r2SCAN+rVV10 run on freestanding Hf0.5Zr0.5O2 membrane with (011) faces and 8 cation layers, derived from the monoclinic P21/c polymorph, cations ordered in alternating Hf and Zr planes, 3 H2O per surface, in-plane cell area 38 Å² (remark: this method missed its lab check) finished: γ_surf (mean of both faces, relative to the crystal and free H2O at 0 K) = -0.19 J m-2, reaction energy per H2O taken up by the bare film (negative if exothermic) = -1.623 eV
one-shot HSE06 on r2SCAN+rVV10 orbitals and geometries run on freestanding ZrO2 membrane with (011) faces and 8 cation layers, derived from the monoclinic P21/c polymorph, 1 NH3 adsorbed on each surface per 38 Å² cell (remark: not checked against measurements) finished: γ_surf (mean of both faces, relative to the crystal and free NH3 at 0 K) = 0.84 J m-2, formation energy relative to monoclinic P21/c bulk and gas-phase NH3 at 0 K = 249.6 meV per cation, reaction energy per NH3 taken up by the bare film (negative if exothermic) = -1.521 eV
PBEsol on r2SCAN+rVV10 geometries run on substrate-free HfO2 film with a thickness of 6 cation layers, cut parallel to the (010) plane of the polar Pca21 crystal, polar c axis, -1.5% in-plane biaxial strain, unpassivated (remark: not checked against measurements) finished: γ_surf (mean of both faces, relative to the equally strained crystal) = 2.05 J m-2, energy with respect to strain-free monoclinic bulk (P21/c) = 625.7 meV per cation, total energy of the uncleaved crystal at matching strain relative to that of undeformed monoclinic bulk (space group P21/c) = 80.1 meV per cation, absolute value of the vacuum-level discontinuity across the film = 0.00 eV